Calculated properties

We ran SG4 on Au3In (Pm-3m) and found that its formation energy is -0.12 eV per atom.